Q: What does SevenNet-l3i5+D3(BJ) (machine-learned potential) give for Al3InN4 (space group No. 215) (chemically ordered, P-42m)?
A: The average volume per atom is 11.5 Å3/atom.

Task: estimate the rVV10 result for Au5HCl4 (space group No. 139) (4.5 GPa).
Answer: average volume per atom 21.1 Å3/atom

Q: What does PET-OMAD-S (machine-learned potential) give for In3GaN4 (space group Pm) (+2% biaxial strain in the (001) plane)?
A: The average volume per atom is 14.8 Å3/atom.

Task: estimate the PET-OMat-S (machine-learned potential) result for CoRhAsBi (space group No. 156).
Answer: average volume per atom 17.8 Å3/atom